Simulation summary

W–Cl bond cleavage (WCl* → W* + Cl*) on the O-covered (14.5 atoms/nm²) Si termination of tetragonal WSi2(112), surface cell area 1.24 nm²
functional: optB88-vdW//rev-vdW-DF2
remark: the same calculation in rev-vdW-DF2 missed its lab check on clean surfaces' barriers; the surface itself rearranges; the layer rearranges into a higher form than its reference, and a lower one may exist; an adsorbed state may be short-lived; the layer has a lower arrangement that the search missed; the barrier may be too high, as the path starts above the reactants' lowest state; may include a further rebuilding of the surface; no saddle, and the path may rise further
E_max(proposed path) − E(separately adsorbed products): 1.99 eV

surface reaction Si2H6(ads) → SiH3SiH2(ads) + H(ads) on Co/Si-terminated CoSi(100) initially covered with CO at 3.4 per nm², surface cell area 1.17 nm²
functional: RPBE//rev-vdW-DF2
remark: no saddle was found on the path
E_max(proposed path) − E(separately adsorbed products): 0.47 eV
highest energy on the proposed pathway, relative to the vapour-phase reactant: -1.24 eV